Computed values

[PBEsol at r2SCAN's lattice] quartz (silicon(IV) oxide) (P3221, no. 154), C_O–C_Si complex, charge +2, C1 symmetry, local vibrational mode: the highest of 4 (remark: its lab check passed, but had no case like this): mode frequency (harmonic) = 1610 cm^-1